Calculated properties

At the DFT-r2SCAN level, BaSr7Si4O16 [#1] shows a shear modulus of 46 GPa and a Young's modulus of 118 GPa.
According to r2SCAN+rVV10, Ge4Te3Se [#160] has a shear modulus of 26 GPa and a Young's modulus of 64 GPa.
According to DFT-r2SCAN, Fe3Pt7 [#12] has a shear modulus of 73 GPa and a Young's modulus of 199 GPa.
At the DFT-r2SCAN level, Sc6O5 [C2/m] shows a shear modulus of 84 GPa and a Young's modulus of 216 GPa.
According to DFT-r2SCAN, Co4Al2O9 [#165] has a shear modulus of 165 GPa and a Young's modulus of 411 GPa.
At the DFT-r2SCAN level, chalcopyrite CdSnP2 [#122] shows a shear modulus of 31 GPa and a Young's modulus of 81 GPa.
At the r2SCAN+rVV10 level, BiSnSe3 [#11] shows a shear modulus of 14 GPa and a Young's modulus of 37 GPa.
According to r2SCAN+rVV10, Dy3ScAlS7 [#173] has a shear modulus of 39 GPa and a Young's modulus of 97 GPa.
According to DFT-r2SCAN, alpha-LiFe5O8 has a shear modulus of 73 GPa and a Young's modulus of 192 GPa.
At the r2SCAN+rVV10 level, TlAl2As3 [#36] shows a shear modulus of 35 GPa and a Young's modulus of 90 GPa.
At the r2SCAN+U level, MnFeO3 [P-1] shows a shear modulus of 85 GPa and a Young's modulus of 222 GPa.
At the DFT-r2SCAN level, tuite (Ca3(PO4)2) shows a shear modulus of 49 GPa and a Young's modulus of 129 GPa. In experiments on Ca3(PO4)2 (β, R3c), the Young's modulus is 130 GPa (ceramic, fully dense, ultrasonic).
According to r2SCAN+U, Au3Cr7O12 [#193] has a shear modulus of 72 GPa and a Young's modulus of 190 GPa.
According to r2SCAN+U, MnSnGeO6 [P-31c] has a shear modulus of 126 GPa and a Young's modulus of 319 GPa.
At the r2SCAN+rVV10 level, CsNbTe2 [#194] shows a shear modulus of 31 GPa and a Young's modulus of 75 GPa.
At the DFT-r2SCAN level, AgHg2AlTe4 [I-4] shows a shear modulus of 15 GPa and a Young's modulus of 41 GPa.
According to DFT-PBEsol, ZrN [#194] has a shear modulus of 175 GPa and a Young's modulus of 431 GPa. Experiment gives ZrN (Fm-3m) a shear modulus of 160 GPa. Experiment gives ZrN (fcc, Fm-3m) a Young's modulus of 510 GPa.
According to DFT-r2SCAN, MnP-type NiSi [Pnma] has a shear modulus of 92 GPa and a Young's modulus of 236 GPa. In the lab, NiSi (Pnma) shows a Young's modulus of 132 GPa (average for polycrystalline thin film).
According to DFT-r2SCAN, CuZn2Te2I [#156] has a shear modulus of 22 GPa and a Young's modulus of 56 GPa.
At the r2SCAN+rVV10 level, InAsSe3 [#12] shows a shear modulus of 17 GPa and a Young's modulus of 42 GPa.
At the DFT-r2SCAN level, LiMgAlF6 [#163] shows a shear modulus of 60 GPa and a Young's modulus of 148 GPa.
According to DFT-r2SCAN, BiO2F [P4/mmm] has a shear modulus of 50 GPa and a Young's modulus of 124 GPa.
At the DFT-r2SCAN level, Zn3BeS4 [P63mc] shows a shear modulus of 41 GPa and a Young's modulus of 106 GPa.
At the DFT-r2SCAN level, Li3Mn3Ge2 [#115] shows a shear modulus of 45 GPa and a Young's modulus of 109 GPa.
According to DFT-PBEsol, Mg5Si3 [#140] has a shear modulus of 22 GPa and a Young's modulus of 59 GPa.
According to DFT-r2SCAN, Zn2In3Sn [#115] has a shear modulus of 10 GPa and a Young's modulus of 27 GPa.
At the DFT-r2SCAN level, Tl2O [#166] shows a shear modulus of 10 GPa and a Young's modulus of 26 GPa.
According to DFT-PBEsol, BaAg4Cd [P6/mmm] has a shear modulus of 14 GPa and a Young's modulus of 39 GPa.
At the r2SCAN+U level, CaCu2O2 [#141] shows a shear modulus of 33 GPa and a Young's modulus of 90 GPa.
At the r2SCAN+rVV10 level, RbNaNb2Se4 [#194] shows a shear modulus of 44 GPa and a Young's modulus of 108 GPa.
According to DFT-r2SCAN, Ba4Ca2YAgHf8O24 [#6] has a shear modulus of 88 GPa and a Young's modulus of 224 GPa.
According to r2SCAN+U, TlPbCuSiO4 [#7] has a shear modulus of 15 GPa and a Young's modulus of 38 GPa.